First-principles data

gaseous Fe(CO)4(OH2) (name: aquatetracarbonyliron) was studied in G0W0@ωB97X-D3(BJ)//ωB97X-D3(BJ) (remark: not checked against measurements), where its binding energy of occupied level 13 (counted from the highest, with levels of like energy grouped) equals 34.4 eV. gaseous RhF6 (name: rhodium hexafluoride) was studied in G0W0@ωB97X-D3(BJ)//ωB97X-D3(BJ) (remark: not checked against measurements), where its binding energy of occupied level 13 (counted from the highest, with levels of like energy grouped) equals 37.7 eV. Within G0W0@ωB97X-D3(BJ)//ωB97X-D3(BJ), gaseous W(NtBu)(NMe2)2 (name: (tert-butylimido)bis(dimethylamido)tungsten) (remark: not checked against measurements) is found to have a binding energy of occupied level 13 (counted from the highest, with levels of like energy grouped) of 15.0 eV, a binding energy of occupied level 14 (counted from the highest, with levels of like energy grouped) of 15.2 eV, a binding energy of occupied level 15 (counted from the highest, with levels of like energy grouped) of 15.6 eV, a binding energy of occupied level 16 (counted from the highest, with levels of like energy grouped) of 15.6 eV, a binding energy of occupied level 17 (counted from the highest, with levels of like energy grouped) of 16.3 eV and a binding energy of occupied level 18 (counted from the highest, with levels of like energy grouped) of 17.5 eV. Within G0W0@ωB97X-D3(BJ)//ωB97X-D3(BJ), gaseous SeOF3 (name: trifluorooxoselenium) (remark: not checked against measurements) is found to have a binding energy of occupied level 13 (counted from the highest, with levels of like energy grouped) of 23.6 eV, a binding energy of occupied level 14 (counted from the highest, with levels of like energy grouped) of 24.3 eV, a binding energy of occupied level 15 (counted from the highest, with levels of like energy grouped) of 32.7 eV, a binding energy of occupied level 16 (counted from the highest, with levels of like energy grouped) of 37.1 eV, a binding energy of occupied level 17 (counted from the highest, with levels of like energy grouped) of 37.9 eV and a binding energy of occupied level 18 (counted from the highest, with levels of like energy grouped) of 39.4 eV. Within G0W0@ωB97X-D3(BJ)//ωB97X-D3(BJ), gaseous Ga(NMe3) (name: (trimethylamine)gallium) (remark: not checked against measurements) is found to have a binding energy of occupied level 13 (counted from the highest, with levels of like energy grouped) of 23.7 eV, a binding energy of occupied level 14 (counted from the highest, with levels of like energy grouped) of 24.7 eV, a binding energy of occupied level 15 (counted from the highest, with levels of like energy grouped) of 24.8 eV and a binding energy of occupied level 16 (counted from the highest, with levels of like energy grouped) of 29.4 eV. Within G0W0@ωB97X-D3(BJ)//ωB97X-D3(BJ), gaseous Mn2(CO)10 (name: dimanganese decacarbonyl) (remark: not checked against measurements) is found to have a binding energy of occupied level 13 (counted from the highest, with levels of like energy grouped) of 17.2 eV, a binding energy of occupied level 14 (counted from the highest, with levels of like energy grouped) of 19.0 eV, a binding energy of occupied level 15 (counted from the highest, with levels of like energy grouped) of 19.8 eV, a binding energy of occupied level 16 (counted from the highest, with levels of like energy grouped) of 20.2 eV and a binding energy of occupied level 17 (counted from the highest, with levels of like energy grouped) of 34.9 eV. Within G0W0@ωB97X-D3(BJ)//ωB97X-D3(BJ), gaseous Re(O)Me (name: methyloxorhenium) (remark: not checked against measurements) is found to have a binding energy of occupied level 13 (counted from the highest, with levels of like energy grouped) of 22.6 eV and a binding energy of occupied level 14 (counted from the highest, with levels of like energy grouped) of 28.7 eV. gaseous FeCl(CO)4 (name: tetracarbonylchloroiron) was studied in G0W0@ωB97X-D3(BJ)//ωB97X-D3(BJ) (remark: not checked against measurements), where its binding energy of occupied level 13 (counted from the highest, with levels of like energy grouped) equals 11.4 eV, its binding energy of occupied level 14 (counted from the highest, with levels of like energy grouped) equals 15.4 eV, its binding energy of occupied level 15 (counted from the highest, with levels of like energy grouped) equals 15.5 eV, its binding energy of occupied level 16 (counted from the highest, with levels of like energy grouped) equals 15.5 eV, its binding energy of occupied level 17 (counted from the highest, with levels of like energy grouped) equals 16.7 eV and its binding energy of occupied level 18 (counted from the highest, with levels of like energy grouped) equals 17.0 eV. Within G0W0@ωB97X-D3(BJ)//ωB97X-D3(BJ), gaseous Ru(CO)4 (name: tetracarbonylruthenium) (remark: not checked against measurements) is found to have a binding energy of occupied level 13 (counted from the highest, with levels of like energy grouped) of 35.4 eV. Within G0W0@ωB97X-D3(BJ)//ωB97X-D3(BJ), gaseous IrOBr4 (name: tetrabromooxoiridium) (remark: not checked against measurements) is found to have a binding energy of occupied level 13 (counted from the highest, with levels of like energy grouped) of 14.2 eV, a binding energy of occupied level 14 (counted from the highest, with levels of like energy grouped) of 14.4 eV, a binding energy of occupied level 15 (counted from the highest, with levels of like energy grouped) of 15.0 eV, a binding energy of occupied level 16 (counted from the highest, with levels of like energy grouped) of 15.2 eV, a binding energy of occupied level 17 (counted from the highest, with levels of like energy grouped) of 16.1 eV and a binding energy of occupied level 18 (counted from the highest, with levels of like energy grouped) of 16.3 eV. gaseous Cr(acac)2 (name: bis(acetylacetonato)chromium) was studied in G0W0@ωB97X-D3(BJ)//ωB97X-D3(BJ) (remark: not checked against measurements), where its binding energy of occupied level 13 (counted from the highest, with levels of like energy grouped) equals 12.6 eV, its binding energy of occupied level 14 (counted from the highest, with levels of like energy grouped) equals 13.0 eV, its binding energy of occupied level 15 (counted from the highest, with levels of like energy grouped) equals 13.5 eV, its binding energy of occupied level 16 (counted from the highest, with levels of like energy grouped) equals 13.6 eV, its binding energy of occupied level 17 (counted from the highest, with levels of like energy grouped) equals 14.1 eV and its binding energy of occupied level 18 (counted from the highest, with levels of like energy grouped) equals 14.2 eV. Within G0W0@ωB97X-D3(BJ)//ωB97X-D3(BJ), gaseous MoCl(PMe3) (name: chloro(trimethylphosphine)molybdenum) (remark: not checked against measurements) is found to have a binding energy of occupied level 13 (counted from the highest, with levels of like energy grouped) of 15.7 eV, a binding energy of occupied level 14 (counted from the highest, with levels of like energy grouped) of 16.1 eV, a binding energy of occupied level 15 (counted from the highest, with levels of like energy grouped) of 18.6 eV, a binding energy of occupied level 16 (counted from the highest, with levels of like energy grouped) of 22.4 eV, a binding energy of occupied level 17 (counted from the highest, with levels of like energy grouped) of 23.2 eV and a binding energy of occupied level 18 (counted from the highest, with levels of like energy grouped) of 25.1 eV. Within G0W0@ωB97X-D3(BJ)//ωB97X-D3(BJ), gaseous Mn(OH)(hfac) (name: (hexafluoroacetylacetonato)(hydroxo)manganese) (remark: not checked against measurements) is found to have a binding energy of occupied level 13 (counted from the highest, with levels of like energy grouped) of 13.3 eV, a binding energy of occupied level 14 (counted from the highest, with levels of like energy grouped) of 13.5 eV, a binding energy of occupied level 15 (counted from the highest, with levels of like energy grouped) of 14.4 eV, a binding energy of occupied level 16 (counted from the highest, with levels of like energy grouped) of 14.7 eV, a binding energy of occupied level 17 (counted from the highest, with levels of like energy grouped) of 15.2 eV and a binding energy of occupied level 18 (counted from the highest, with levels of like energy grouped) of 15.5 eV. gaseous CCl2Br (name: bromodichloromethyl radical) was studied in G0W0@ωB97X-D3(BJ)//ωB97X-D3(BJ) (remark: not checked against measurements), where its binding energy of occupied level 13 (counted from the highest, with levels of like energy grouped) equals 20.1 eV, its binding energy of occupied level 14 (counted from the highest, with levels of like energy grouped) equals 25.4 eV, its binding energy of occupied level 15 (counted from the highest, with levels of like energy grouped) equals 26.2 eV and its binding energy of occupied level 16 (counted from the highest, with levels of like energy grouped) equals 28.7 eV. gaseous TaCl4(OPh) (name: tetrachloro(phenoxo)tantalum) was studied in G0W0@ωB97X-D3(BJ)//ωB97X-D3(BJ) (remark: not checked against measurements), where its binding energy of occupied level 13 (counted from the highest, with levels of like energy grouped) equals 14.4 eV, its binding energy of occupied level 14 (counted from the highest, with levels of like energy grouped) equals 15.1 eV, its binding energy of occupied level 15 (counted from the highest, with levels of like energy grouped) equals 15.1 eV, its binding energy of occupied level 16 (counted from the highest, with levels of like energy grouped) equals 15.5 eV, its binding energy of occupied level 17 (counted from the highest, with levels of like energy grouped) equals 16.2 eV and its binding energy of occupied level 18 (counted from the highest, with levels of like energy grouped) equals 17.0 eV. gaseous NbCl4(NCO) (name: tetrachloro(isocyanato)niobium) was studied in G0W0@ωB97X-D3(BJ)//ωB97X-D3(BJ) (remark: not checked against measurements), where its binding energy of occupied level 13 (counted from the highest, with levels of like energy grouped) equals 25.5 eV, its binding energy of occupied level 14 (counted from the highest, with levels of like energy grouped) equals 28.9 eV and its binding energy of occupied level 15 (counted from the highest, with levels of like energy grouped) equals 34.5 eV. gaseous NbF2Cl2 (name: dichlorodifluoroniobium) was studied in G0W0@ωB97X-D3(BJ)//ωB97X-D3(BJ) (remark: not checked against measurements), where its binding energy of occupied level 13 (counted from the highest, with levels of like energy grouped) equals 24.9 eV, its binding energy of occupied level 14 (counted from the highest, with levels of like energy grouped) equals 35.9 eV and its binding energy of occupied level 15 (counted from the highest, with levels of like energy grouped) equals 36.7 eV. gaseous 4-CF3C6H4NH2 (name: 4-(trifluoromethyl)aniline) was studied in G0W0@ωB97X-D3(BJ)//ωB97X-D3(BJ), where its binding energy of occupied level 13 (counted from the highest, with levels of like energy grouped) equals 16.3 eV, its binding energy of occupied level 14 (counted from the highest, with levels of like energy grouped) equals 16.4 eV, its binding energy of occupied level 15 (counted from the highest, with levels of like energy grouped) equals 17.7 eV, its binding energy of occupied level 16 (counted from the highest, with levels of like energy grouped) equals 17.7 eV, its binding energy of occupied level 17 (counted from the highest, with levels of like energy grouped) equals 18.8 eV and its binding energy of occupied level 18 (counted from the highest, with levels of like energy grouped) equals 19.6 eV. gaseous Si(NHSiMe3) (name: (trimethylsilylamido)silicon) was studied in G0W0@ωB97X-D3(BJ)//ωB97X-D3(BJ) (remark: not checked against measurements), where its binding energy of occupied level 13 (counted from the highest, with levels of like energy grouped) equals 16.6 eV, its binding energy of occupied level 14 (counted from the highest, with levels of like energy grouped) equals 16.8 eV, its binding energy of occupied level 15 (counted from the highest, with levels of like energy grouped) equals 22.2 eV, its binding energy of occupied level 16 (counted from the highest, with levels of like energy grouped) equals 23.0 eV and its binding energy of occupied level 17 (counted from the highest, with levels of like energy grouped) equals 26.1 eV. gaseous Rh(allyl) (name: (allyl)rhodium) was studied in G0W0@ωB97X-D3(BJ)//ωB97X-D3(BJ) (remark: not checked against measurements), where its binding energy of occupied level 13 (counted from the highest, with levels of like energy grouped) equals 24.8 eV. gaseous IrCl2(NH2) (name: amidodichloroiridium) was studied in G0W0@ωB97X-D3(BJ)//ωB97X-D3(BJ) (remark: not checked against measurements), where its binding energy of occupied level 13 (counted from the highest, with levels of like energy grouped) equals 28.1 eV. Within G0W0@ωB97X-D3(BJ)//ωB97X-D3(BJ), gaseous Ru(CO)4(py) (name: tetracarbonyl(pyridine)ruthenium) (remark: not checked against measurements) is found to have a binding energy of occupied level 13 (counted from the highest, with levels of like energy grouped) of 15.5 eV, a binding energy of occupied level 14 (counted from the highest, with levels of like energy grouped) of 15.7 eV, a binding energy of occupied level 15 (counted from the highest, with levels of like energy grouped) of 15.8 eV, a binding energy of occupied level 16 (counted from the highest, with levels of like energy grouped) of 17.1 eV, a binding energy of occupied level 17 (counted from the highest, with levels of like energy grouped) of 17.2 eV and a binding energy of occupied level 18 (counted from the highest, with levels of like energy grouped) of 18.2 eV. Within G0W0@ωB97X-D3(BJ)//ωB97X-D3(BJ), gaseous RhCp(OH2) (name: aqua(cyclopentadienyl)rhodium) (remark: not checked against measurements) is found to have a binding energy of occupied level 13 (counted from the highest, with levels of like energy grouped) of 16.3 eV, a binding energy of occupied level 14 (counted from the highest, with levels of like energy grouped) of 16.9 eV, a binding energy of occupied level 15 (counted from the highest, with levels of like energy grouped) of 17.4 eV, a binding energy of occupied level 16 (counted from the highest, with levels of like energy grouped) of 20.1 eV, a binding energy of occupied level 17 (counted from the highest, with levels of like energy grouped) of 21.8 eV and a binding energy of occupied level 18 (counted from the highest, with levels of like energy grouped) of 26.2 eV. gaseous SnCl2Br (name: bromodichlorotin) was studied in G0W0@ωB97X-D3(BJ)//ωB97X-D3(BJ) (remark: not checked against measurements), where its binding energy of occupied level 13 (counted from the highest, with levels of like energy grouped) equals 24.3 eV, its binding energy of occupied level 14 (counted from the highest, with levels of like energy grouped) equals 24.9 eV and its binding energy of occupied level 15 (counted from the highest, with levels of like energy grouped) equals 25.4 eV. Within G0W0@ωB97X-D3(BJ)//ωB97X-D3(BJ), gaseous MoF5(NiPr2) (name: (diisopropylamido)pentafluoromolybdenum) (remark: not checked against measurements) is found to have a binding energy of occupied level 13 (counted from the highest, with levels of like energy grouped) of 14.9 eV, a binding energy of occupied level 14 (counted from the highest, with levels of like energy grouped) of 15.1 eV, a binding energy of occupied level 15 (counted from the highest, with levels of like energy grouped) of 15.6 eV, a binding energy of occupied level 16 (counted from the highest, with levels of like energy grouped) of 15.8 eV, a binding energy of occupied level 17 (counted from the highest, with levels of like energy grouped) of 16.0 eV and a binding energy of occupied level 18 (counted from the highest, with levels of like energy grouped) of 16.6 eV. gaseous VHEt3 (name: triethylhydridovanadium) was studied in G0W0@ωB97X-D3(BJ)//ωB97X-D3(BJ) (remark: not checked against measurements), where its binding energy of occupied level 13 (counted from the highest, with levels of like energy grouped) equals 14.6 eV, its binding energy of occupied level 14 (counted from the highest, with levels of like energy grouped) equals 14.9 eV, its binding energy of occupied level 15 (counted from the highest, with levels of like energy grouped) equals 15.4 eV, its binding energy of occupied level 16 (counted from the highest, with levels of like energy grouped) equals 19.9 eV and its binding energy of occupied level 17 (counted from the highest, with levels of like energy grouped) equals 23.8 eV. Within G0W0@ωB97X-D3(BJ)//ωB97X-D3(BJ), gaseous PF4 (name: phosphorus tetrafluoride) (remark: not checked against measurements) is found to have a binding energy of occupied level 13 (counted from the highest, with levels of like energy grouped) of 38.0 eV, a binding energy of occupied level 14 (counted from the highest, with levels of like energy grouped) of 39.0 eV and a binding energy of occupied level 15 (counted from the highest, with levels of like energy grouped) of 40.6 eV. Within G0W0@ωB97X-D3(BJ)//ωB97X-D3(BJ), gaseous Ru(CO)4(NCMe) (name: (acetonitrile)tetracarbonylruthenium) (remark: not checked against measurements) is found to have a binding energy of occupied level 13 (counted from the highest, with levels of like energy grouped) of 30.1 eV and a binding energy of occupied level 14 (counted from the highest, with levels of like energy grouped) of 34.0 eV. Within G0W0@ωB97X-D3(BJ)//ωB97X-D3(BJ), gaseous InMe(tBu) (name: (tert-butyl)(methyl)indium) (remark: not checked against measurements) is found to have a binding energy of occupied level 13 (counted from the highest, with levels of like energy grouped) of 21.3 eV, a binding energy of occupied level 14 (counted from the highest, with levels of like energy grouped) of 22.1 eV, a binding energy of occupied level 15 (counted from the highest, with levels of like energy grouped) of 23.6 eV, a binding energy of occupied level 16 (counted from the highest, with levels of like energy grouped) of 23.9 eV and a binding energy of occupied level 17 (counted from the highest, with levels of like energy grouped) of 25.0 eV. gaseous Ta(tBu)F4 (name: (tert-butyl)tetrafluorotantalum) was studied in G0W0@ωB97X-D3(BJ)//ωB97X-D3(BJ) (remark: not checked against measurements), where its binding energy of occupied level 13 (counted from the highest, with levels of like energy grouped) equals 16.3 eV, its binding energy of occupied level 14 (counted from the highest, with levels of like energy grouped) equals 16.3 eV, its binding energy of occupied level 15 (counted from the highest, with levels of like energy grouped) equals 16.8 eV, its binding energy of occupied level 16 (counted from the highest, with levels of like energy grouped) equals 17.1 eV, its binding energy of occupied level 17 (counted from the highest, with levels of like energy grouped) equals 18.7 eV and its binding energy of occupied level 18 (counted from the highest, with levels of like energy grouped) equals 23.0 eV.